1. fcc In (3 1 1) surface, thickness t = 10.1 Å: DFT-LDA (remark: doubtful) density of states within about 0.2 eV of the Fermi level 0.558 states/eV per atom
2. ZrMoSe2Te2 (P3m1), Bi substituting for Se (next to 3 Zr), 1 in 8: MACE-MPA-0 (machine-learned potential) (remark: doubtful: it includes the strain energy of another functional's geometry) substitution energy 2.12 eV
3. rhombohedral Sb$_{2}$Se$_{2}$Te (R3m, No. 160), 2D sheet, 3 layers thick: PBE+D3(BJ) (remark: doubtful: the gap is so narrow that the bands may be crossed or inverted) calculated smallest direct gap 0.132 eV
4. monoclinic Sc$_{4}$InGaN$_{6}$ (C2/m, No. 12), neutral missing Sc atom (site 2 of 2), 24-atom supercell, referenced to the pure elements: revPBE (remark: doubtful: it includes the strain energy of another functional's geometry) formation energy 8.97 eV
5. palladosilicide (Pd$_{2}$Si), (10$\bar{1}$0) surface, thickness t = 16.8 Å: revPBE density of states within about 0.2 eV of the Fermi level 0.229 states/eV per atom
6. tetragonal ZrCuSi$_{2}$ (1 0 0) surface (P4/nmm, No. 129), thickness t = 5.5 Å: GGA-PBE (remark: doubtful) density of states within about 0.2 eV of the Fermi level 0.545 states/eV per atom
7. orthorhombic Pd$_{4}$Au$_{3}$Ag$_{2}$In$_{3}$ (0 1 0) surface (Imm2, No. 44), thickness t = 18.9 Å: GGA-PBE surface energy 0.93 J/m²
8. rhombohedral MgInAlO$_{4}$ (11$\bar{2}$0) surface (R3m, No. 160), thickness t = 4.9 Å: GGA-PBE calculated smallest direct gap 1.778 eV
9. rhombohedral ordered Mg$_{0.5}$Zn$_{0.5}$O (R3m, No. 160), Al substitutional on Mg, 14.3% Al substitution: GGA-PBEsol lattice constant a 3.234 Å, lattice constant c 15.68 Å, mean distance from the doped site to its 4 nearest neighbours 1.800 Å, change in volume per atom 0.046 %
10. Ga3AlIn2N6 (P31m), (10-10) surface, 9.9 Å film: HSE06@PBE ionization potential 6.25 eV
11. rhombohedral In$_{3}$Al$_{2}$PAs$_{4}$ (11$\bar{2}$0) surface (R3m, No. 160), thickness t = 4.2 Å: GGA-PBEsol electron affinity 3.51 eV
12. CdMg3ZnTe5 (Pm): HSE calculated band gap 2.34 eV
13. orthorhombic ordered In$_{0.5}$Al$_{0.5}$N (0 1 0) surface (Pna2$_{1}$, No. 33), thickness t = 10.0 Å: PBE+D3 calculated smallest direct gap 1.340 eV [lab value: In0.5Al0.5N (alloy, wurtzite, P63mc): optical gap = 2.56 eV (film, sputtered on sapphire, degenerate n-type 10^20-10^21 cm-3, Burstein-Moss shifted)]
14. Al3GaO6 (R3), Pb substituting for Al (site 2 of 3), 1 in 12: GGA-PBE lattice constant a 4.955 Å, lattice constant c 13.45 Å, mean distance from the doped site to its 6 nearest neighbours 2.270 Å, change in volume per atom 4.981 %
15. Mo$_{3}$Se$_{2}$S$_{4}$, 2D sheet: HSE ionization potential 6.09 eV
16. tetragonal WGeSi (1 1 0) surface (I4mm, No. 107), thickness t = 7.0 Å: r²SCAN (remark: doubtful: it includes the strain energy of another functional's geometry) surface energy 2.08 J/m²